We ran PBE on LaBiAl2O6 [P-3m1, #164] (same cell size and shape as LaYAl2O6) and found that its hole mass (harmonic mean over directions) is 2.034 m_e.

When Mo2SbS2 [P21/m, #11] (under uniaxial strain of -3% in the [001] direction, other dimensions fixed) is calculated with PBE, the density of states within about 0.2 eV of the Fermi level is 0.331 states/eV per atom, the energy relative to the unstrained cell is 6.342 meV/atom and the uniaxial stress, positive in tension is -3.434 GPa.

When AsCl3 [P212121, #19] (ε_[001] = -2%, uniaxial) is calculated with HSE06@PBE, the theoretical band gap is 4.9 eV.

When In2GaPAs2 [P3m1] is calculated with PBE, the shear modulus (Hill average) is 29.79 GPa, the Young's modulus (Hill average) is 75.61 GPa, the elastic constant C11 is 97.42 GPa, the elastic constant C12 is 34.56 GPa, the elastic constant C13 is 28.99 GPa and the elastic constant C33 is 112.0 GPa.

Experimentally, GeO2 (P3121) has a formation enthalpy of -551 kJ/mol (hexagonal, 298 K). We ran MACE-MPA-0+D3(BJ) (machine-learned potential) on alpha-quartz GeO2 [P3121, #152] and found that its formation energy is -1.8 eV/atom.

When K2NaScF6 [P4/mmm] (P4/mmm order with 67% unlike pairs) is calculated with PBE0 (remark: doubtful: it includes the strain energy of another functional's geometry), the energy relative to the Fm-3m order is 59.37 meV/atom.

We ran PET-MAD-S 1.6 (machine-learned potential) on KYF4 [R-3m] (-3.6% uniaxial strain along [11-20], other dimensions held) and found that its energy relative to the unstrained cell is 7.580 meV/atom and its uniaxial stress, positive in tension is -4.377 GPa.

We ran LDA on ScCu2GaO4 [P-3m1, #164] and found that its formation energy is -2.1 eV/atom.